{"formula": "Sc3InN(100) (Pm-3m) on CsCl(110) (Pm-3m)", "xc": "r2SCAN+rVV10", "shortest film–substrate distance [angstrom]": 2.74, "interface dipole barrier [eV]": 2.15}
{"formula": "PtIn2(110) (Fm-3m) on GeF2(011) (P2_12_12_1)", "xc": "r2SCAN+rVV10", "remark": "this method failed a lab check: work of separation", "work of separation W_sep [J m⁻²]": 0.389}
{"formula": "TiSe2(0001) (P-3m1) on Cu2SiS3(010) (Cc)", "xc": "r2SCAN+rVV10", "shortest film–substrate distance [angstrom]": 3.36, "interface dipole barrier [eV]": 0.260}
{"formula": "TiGa3(101) (I4/mmm) on Ru(0001) (P6_3/mmc)", "xc": "r2SCAN+rVV10", "work of separation W_sep [J m⁻²]": 4.33, "shortest film–substrate distance [angstrom]": 2.40, "contact potential [eV]": -0.597}
{"formula": "Cmc21 Zn2PN3(100) on F-43m AlP(110)", "xc": "r2SCAN+rVV10", "work of separation W_sep [J m⁻²]": 1.16, "shortest film–substrate distance [angstrom]": 1.79, "interface dipole barrier [eV]": -1.23}
{"formula": "monolayer ZrS2 on ZrTe2", "xc": "r2SCAN+rVV10", "unrelaxed separation energy per unit area [J m⁻²]": 0.236, "vertical separation d_z at the interface [angstrom]": 3.44, "contact work function [eV]": 5.04, "E_vac(with sheet) − E_vac(without sheet) [eV]": 0.302}
{"formula": "β-AlIn0.25Ga0.75O3/β-In0.25Ga1.75O3 on β-AlIn0.25Ga0.75O3(001)", "xc": "a dielectric-dependent hybrid + SOC", "remark": "this method failed a lab check: barrier for holes", "valence-band edge of β-AlIn0.25Ga0.75O3 above that of β-In0.25Ga1.75O3 [eV]": -0.139}
{"formula": "Ta/GaAs(100) Schottky junction", "xc": "DFT (r2SCAN)", "areal energy density of the interface [J m⁻²]": 0.649}
{"formula": "F-43m GaN(110) on P42/mnm SnO2(110)", "xc": "r2SCAN+rVV10 with HSE06 band edges", "valence-band edge of GaN above that of SnO2 [eV]": 2.21, "conduction-band edge of GaN above that of SnO2 [eV]": 2.36}
{"formula": "Im-3m Cr(111) on Cmcm ScSi(010)", "xc": "r2SCAN+rVV10", "work of separation W_sep [J m⁻²]": 3.09, "shortest film–substrate distance [angstrom]": 2.46, "contact potential [eV]": 1.07}
{"formula": "ZrOS(100) (P2_13) on BaSnO3(100) (Pm-3m), coincidence cell 2", "xc": "r2SCAN+rVV10", "work of separation W_sep [J m⁻²]": 2.22, "shortest film–substrate distance [angstrom]": 2.05, "interface dipole barrier [eV]": 1.02}
{"formula": "Al0.9375Ga0.0625As/Ge heterojunction, strained to GaAs (110)", "xc": "HSE06 + SOC", "remark": "this method failed a lab check: barrier for electrons", "conduction-band edge of Ge above that of Al0.9375Ga0.0625As [eV]": -0.0468}
{"formula": "PtSSe/MoSTe heterobilayer", "xc": "r2SCAN+rVV10 with HSE06 band edges", "conduction-band edge of PtSSe above that of MoSTe [eV]": -0.567}
{"formula": "baddeleyite-type ZrO2(111) covered by Pd(001)", "xc": "r2SCAN+rVV10 with HSE06 band edges", "n-type SBH [eV]": 1.95}
{"formula": "I-42d AgAlTe2(101) on R-3m Sb2Te3(0001)", "xc": "r2SCAN+rVV10", "work of separation W_sep [J m⁻²]": 0.218, "shortest film–substrate distance [angstrom]": 2.93, "interface dipole barrier [eV]": 0.218}
{"formula": "In0.3125Al0.6875P/Ge heterojunction, strained to Ge (110)", "xc": "HSE06 + SOC", "valence-band edge of In0.3125Al0.6875P above that of Ge [eV]": -1.42, "calculated band gap of In0.3125Al0.6875P [eV]": 2.17, "calculated band gap of Ge [eV]": 0.716}